Calculated properties

Task: estimate the PBEsol on r2SCAN+rVV10 geometries result for an antipolar Pbca ZrO2 (100) slab in vacuum (6 cation layers) (orientation given for a 10.1 × 5.3 × 5.1 Å bulk cell, each surface carrying 2 adsorbed HF per 27 Å²) (remark: not checked against measurements; sensitive to the arrangement of H).
Answer: absolute vacuum-level difference between the two surfaces 0.00 eV

Task: estimate the r2SCAN result for the 16 Ga atoms in amorphous phase of In-Ga-Zn-O with 4:2:3 cation stoichiometry (undefected host, quenched structure no. 5) (remark: not checked against measurements; a learned potential made the glass).
Answer: average initial-state Ga 1s binding energy shift of the 13 atoms coordinated by 4 O, relative to the average over all Ga atoms -0.02 eV and average initial-state Ga 1s binding energy shift of the 3 atoms coordinated by 5 O, relative to the average over all Ga atoms 0.08 eV

Q: What does r2SCAN+rVV10//rev-vdW-DF2 give for the CH3CHCH* → CH3CCH* + H* step on the Al-terminated γ-TiAl(110) slab (remark: not checked against measurements; the slab's lower magnetic state isn't used)?
A: The reaction energy at infinite separation of the adsorbed species is -0.70 eV.

Task: estimate the PBE0-D3(BJ)//ωB97X-D3(BJ) result for the gas-phase ion-pair formation e⁻ + HfCl3(O2CH) → HfCl3⁺ + O2CH⁻ + e⁻ (remark: not checked against measurements).
Answer: minimum energy thermochemically required for the reaction at 0 K 9.83 eV